Within DFT (PBEsol), Fe (Im-3m) (in tension along [100], other stresses relaxed) is found to have a distance between the Fe-Fe neighbours that the load stretches most (at 12.5% tensile strain) of 3.137 Å, a distance between the Fe-Fe neighbours that the load stretches most (at 15% tensile strain) of 3.206 Å, a distance between the Fe-Fe neighbours that the load stretches most (at 16.2% tensile strain) of 3.241 Å, a distance between the Fe-Fe neighbours that the load stretches most (at 17.5% tensile strain) of 3.276 Å, a distance between the Fe-Fe neighbours that the load stretches most (at 18.6% tensile strain) of 3.305 Å and a distance between the Fe-Fe neighbours that the load stretches most (at 20% tensile strain) of 3.346 Å.